crystal & space group & functional & remark & result \\
\hline
tetragonal Fe$_{2}$NiPb & P4/mmm & r²SCAN & - & bulk modulus 131 GPa \\
monoclinic C$_{4}$O$_{6}$ & P2$_{1}$/c & MGGAC & - & electron effective mass 0.76 electron masses \\
orthorhombic AuCuS & Cmcm & LAK & doubtful: it includes the strain energy of another functional's geometry & formation energy -0.25 eV per atom \\
tetragonal Pd$_{5}$Ag$_{2}$Se & I4mm & HSE06 & - & theoretical band gap 0.00 eV \\